Simulation summary

Calculations on WMo$_{3}$B$_{4}$ [Amm2, no. 38] with DFT-r2SCAN yield a mean atomic volume of 10.3 A^3/atom. With r2SCAN+rVV10, we obtain for Ra₃USe₇ [Imm2] a Bader volume averaged over Ra sites of 31.1 Å^3, a Bader volume averaged over U sites of 20.4 Å^3 and a Bader volume averaged over Se sites of 34.6 Å^3.